{"formula": "Ba2Pt3", "sg": "Cmce, no. 64", "xc": "r²SCAN", "mass per unit volume [g/cc]": 11.31, "energy relative to competing phases [meV/atom]": -28, "atomization energy per atom [eV per atom]": 5.13, "total DOS at the Fermi energy [per eV per atom]": 0.26}
{"formula": "SrGeN2", "sg": "P2_1/c, no. 14", "xc": "r²SCAN+rVV10", "E_f [eV per atom]": -0.77}
{"formula": "FeTa2O6", "sg": "P42/mnm", "xc": "r²SCAN", "calculated VBM–CBM gap [eV]": 0.72}
{"formula": "Ra2Mg16Ga", "sg": "R3m, no. 160", "xc": "r²SCAN", "E_f [eV per atom]": -0.04}
{"formula": "SrCu2O2", "sg": "I4_1/amd, no. 141", "xc": "HSEsol", "magnetic moment per atom [Bohr magnetons per atom]": 0.00}
{"formula": "Ta2PtBe2", "sg": "P4/mbm, no. 127", "case": "dilute Cu impurity", "xc": "r²SCAN", "solution energy of Cu relative to its pure element [eV]": 0.19, "Cu dissolution enthalpy under solute-saturated conditions [eV]": 0.29, "change in crystal volume on incorporating a single copper impurity [Å^3]": -2.4, "ΔH_sol(saturation) − ΔH_sol(elemental reference) [eV]": 0.10}
{"formula": "Ni2Co3O8", "sg": "C2/m", "case": "(10-1) surface", "xc": "r²SCAN", "work function [eV]": 7.02}
{"formula": "Ag2CdGeTe3Se(101) surface", "sg": "P1, no. 1", "xc": "r²SCAN", "remark": "perhaps lowered by a distortion", "surface energy per unit area [J m-2]": 0.29}
{"formula": "MgO", "xc": "r²SCAN0", "E_f [eV per atom]": -3.02, "experiment": "formation enthalpy -601.7 kJ/mol (298 K, coarse-crystalline)"}
{"formula": "MnPt7", "sg": "Fm-3m, no. 225", "xc": "r²SCAN", "modulus of elasticity in shear [GPa]": 72, "elastic modulus [GPa]": 197}
{"formula": "Pd5TlS", "sg": "P4/mmm, no. 123", "xc": "r²SCAN", "volume [Å^3/atom]": 16.1}
{"formula": "Pb2CdTeO6(11-2) surface", "sg": "P2_1/c, no. 14", "xc": "r²SCAN+rVV10", "remark": "perhaps lowered by a distortion", "surface energy per unit area [J m-2]": 0.88}